With GFN1-xTB (tight binding), we obtain for Si3CGe2 in I-4m2, No. 119 (uniaxial strain ε = -2.4% along [110]) a volume of 18 Å³/atom.

Calculations on CdAlSbSe in R3m, No. 160 (-1.2% (0001) biaxial strain) with PET-OMat-S (machine-learned potential) yield a volume of 29 Å³/atom.